Calculated properties

## amorphous InGaZnO4 of low density (4.75 g/cm³), In atom (neighbours O at 2.12, 2.13, 2.16, 2.22 and 2.54 Å; H at 2.03 Å; nearest metal Zn at 3.00 Å; 2.03 Å from the defect) at an O vacancy holding one H (charge +1; as H on metal; the missing O was bonded to 3 In; nearest metals In at 2.0 Å, In at 2.2 Å, In at 2.3 Å, Ga at 3.2 Å and Zn at 3.6 Å)
r²SCAN results
remark: not checked against measurements; a learned potential made the glass; without the cell's charged background, about 0.2 eV higher per unit of positive charge; with the core hole its sign may differ
initial-state ΔBE(In 1s) vs. the In mean in the defect-free film: 0.74 eV
In 1s BE shift (initial state only, same atom, defective minus pristine): 0.58 eV